Calculated properties

cubic ordered Zn0.75Cd0.25Se [P-43m]; SCAN+rVV10 (remark: doubtful: it includes the strain energy of another functional's geometry); formation energy -0.72 eV/atom
monoclinic Li3CrMo2O6 [C2/m]; LAK (remark: not the ground state; doubtful: it includes the strain energy of another functional's geometry); formation energy -2.16 eV/atom
HfVGe [P4/nmm]; DFT-r2SCAN; density of states within about 0.4 eV of the Fermi level 0.421 states/eV per atom
tetragonal Cs2CdCl2Br2 [I4/mmm]; DFT-PBEsol; bulk modulus 18 GPa
CrCoNi3 [Cm]; mBEEF; magnetic moment 1.15 μB/atom
HfVGe2 [Imm2]; DFT (LDA); density of states within about 0.2 eV of the Fermi level 0.898 states/eV per atom; mean Fermi velocity 2.328 10⁵ m/s
monoclinic TiSnPtSe6 [Cm]; rVV10 (remark: without LO-TO splitting); highest zone-center phonon 288 cm-1
orthorhombic Pd4Ga [Cmmm], keeping the Pd4Si lattice; DFT-HSE06; lowest optical phonon at the zone centre (negative if imaginary) 113.7 cm⁻¹
tetragonal SrAgZnSi2 [I-4m2]; SevenNet-l3i5 (machine-learned potential); elastic constant C44 29.90 GPa; Poisson's ratio (Hill average) 0.326; longitudinal speed of sound in a polycrystal 4.330 km/s; transverse speed of sound in a polycrystal 2.199 km/s; elastic Debye temperature 271.0 K
orthorhombic TaVPt6 [Cmmm], (001) biaxial strain, ε = +0.8%; DFT-r2SCAN; longest distance from Pt to its first shell of neighbours 2.809 Å; strain normal to the (001) plane -0.550 %
trigonal Ga2AlP2As [P-3m1], under 6 GPa pressure; GFN1-xTB (tight binding); lowest optical phonon at the zone centre (negative if imaginary) 87.89 cm⁻¹
rhombohedral ordered Sr0.25Ba0.75S [R-3m]; DFT-PBEsol; elastic constant C13 34.88 GPa; elastic constant C33 75.27 GPa; elastic constant C44 36.66 GPa; Poisson's ratio (Hill average) 0.259; longitudinal speed of sound in a polycrystal 4.441 km/s; transverse speed of sound in a polycrystal 2.533 km/s